Computed values

- ordered CuGa0.5Al0.5O2 (#164), +1.2% biaxial strain in the (10-10) plane: MACE-MPA-0 (machine-learned potential) strain energy 3.434 meV/atom, average in-plane stress (σ_xx + σ_yy)/2 (tensile > 0) 4.124 GPa
- ScFe6Ge6 (#191), +2.25% shear strain between [1-100] and [11-20]: PET-OMat-S (machine-learned potential) strain energy 1.481 meV/atom, shear stress σ_s 1.562 GPa
- ordered Si1.5Ge0.5C (#9), +1.2% biaxial strain in the (001) plane: CHGNet 0.3.0 (machine-learned potential) strain energy 3.409 meV/atom, average in-plane stress (σ_xx + σ_yy)/2 (tensile > 0) 3.354 GPa
- ordered Ba0.5Sr0.5ZrO3 (#123), +0.8% uniaxial strain along [001]: rigid-ion Morse (force field) strain energy 1.018 meV/atom, uniaxial stress (tension positive) 2.753 GPa